Calculated properties

Calculations on WTa₂C₃ [R3̄m] with DFT (r2SCAN) yield a net magnetization of 0.00 Bohr magnetons per atom.

With r²SCAN+rVV10, we obtain for VNaCs₂Te₄ [Fddd] a net magnetization of 0.00 Bohr magnetons per atom.